Computed values

| Compound | Symmetry | Functional | Result |
|---|---|---|---|
| BaRh₂As | #166 | DFT-PBEsol | E_f -0.5 eV per atom |
| GaGeP | #156 | PET-OMat-S (machine-learned potential) | mean atomic volume 22 A^3/atom |